First-principles data

crystal & case & method & remark & in-plane surface stress τ in the direction of the 6.73 Å cell vector (positive in tension) [N/m] & surface stress component perpendicular to the 6.73 Å axis (positive in tension) [N/m] & absolute off-diagonal component of the surface stress tensor, with one axis along the 6.73 Å cell edge [N/m] \\
\hline
substrate-free Hf$_{0.5}$Zr$_{0.5}$O$_{2}$ film 8 cation layers thick, cut parallel to the ($\bar{1}$11) plane of the monoclinic P21/c crystal & alternating Hf/Zr layers, 4 substitution(s) of 2 F for one O per 44 Å² cell on each side & r2SCAN+rVV10 & not checked against measurements & -0.52 & -1.47 & 0.58 \\